According to HSE, the Pt interstitial (Pt_{i}) in GaAlSb2 in No. 115 (ordered phase of the alloy) (remark: this charge state isn't settled) has a distance from the Pt atom to its nearest neighbour, Al (charge +2) of 2.54 Å and a distance from the Pt atom to its nearest neighbour, Al (charge 0) of 2.51 Å.